DFT results

gaseous IrOCl2, name: dichlorooxoiridium by ωB97M-V//ωB97X-D3(BJ) (remark: not checked against measurements; unsure, as CCSD(T) disagrees) → ionization energy without geometry relaxation 10.02 eV
silicon vacancy defect at the (10-11)-oriented surface of Fe2P-type Pd2Si terminated by palladium atoms, bulk-truncated surface, most stable termination by DFT (r2SCAN) (remark: not checked against measurements; a lower path may exist; a lower form of the defect may exist; the crystal distorts easily, so it may depend on the cell) → magnitude of the imaginary frequency at the saddle point, across [010] 3.3 THz